| Compound | Space group | System | Functional | Result |
|---|---|---|---|---|
| YCuTe2 | P3m1 | - | r2SCAN+rVV10 | lowest zone-center optical phonon frequency 71 cm-1; maximum vibrational wavenumber 205 cm-1 |
| ThCr2Si2-type YbIr2Si2 | - | - | r2SCAN meta-GGA | V/N 16.3 A^3/atom |
| La3ZrSb2 | P-4m2 | - | r2SCAN meta-GGA | E_form -0.90 eV atom⁻¹ |
| alpha-lithium aluminum oxide | R-3m | gap: HSE06, wavelength: 589, thickness: 500 | r2SCAN meta-GGA | theoretical EP at the smallest direct gap 9.58 eV |